First-principles data

- amorphous Ga-Zn oxide (Ga:Zn = 2:1), O atom (of a hydroxyl; neighbours Ga at 1.93 Å (which has 5 O), Zn at 2.18 Å (5 O), Zn at 2.24 Å (5 O); H at 0.971 Å; 0.97 Å from the defect) at interstitial H (charge +1; as a hydroxyl; nearest metals Ga at 2.3 Å, Zn at 2.6 Å, Zn at 2.6 Å, Ga at 3.0 Å and Zn at 3.3 Å): LAK with a full core hole on r2SCAN geometries (remark: such values missed their lab check; a learned potential made the glass) shift of the onset of the O K-edge absorption (relative to the same atom without the defect) 1.93 eV, shift of the centroid of the O K-edge absorption (relative to the same atom without the defect) 0.89 eV
- amorphous In-Ga oxide (In:Ga = 1:5), O atom (neighbours Ga at 1.81 Å (which has 4 O), Ga at 1.92 Å (3 O), In at 2.12 Å (5 O); 2.17 Å from the defect) at an O vacancy (charge 0; the missing O was bonded to 4 Ga; nearest metals Ga at 1.3 Å, Ga at 1.6 Å, Ga at 2.3 Å, Ga at 2.3 Å and Ga at 3.4 Å): r2SCAN with half a core hole (remark: such values missed their lab check; a learned potential made the glass) shift of the onset of the O K-edge absorption (relative to the same atom without the defect) -0.01 eV, shift of the centroid of the O K-edge absorption (relative to the same atom without the defect) -0.70 eV